Co2MoNb (P4mm) by PW91 → average DOS within approximately ±0.2 eV of the Fermi level 1.108 states/eV per atom, Fermi-surface average of v_F 2.953 10⁵ m/s
L12 Ir3Ta by r2SCAN meta-GGA → average DOS within approximately ±0.2 eV of the Fermi level 0.315 states/eV per atom, Fermi-surface average of v_F 6.537 10⁵ m/s